Crystal, Space group, Functional, Modulus of rigidity (G) [GPa], Young's modulus [GPa]
CoAgCsF6, P-1, r2SCAN+U, 19, 46